Task: estimate the LDA result for NaMnCl3 (space group R-3).
Answer: electron effective mass 4.07 electron masses

Q: What does HSEsol+SOC give for Rb2TeCl2Br4 (space group I4/m, No. 87)?
A: The electron effective mass is 0.49 electron masses.